r2SCAN+rVV10 run on Ba3CaU2S9 [P-3m1] finished: effective mass of electrons = 4.10 mₑ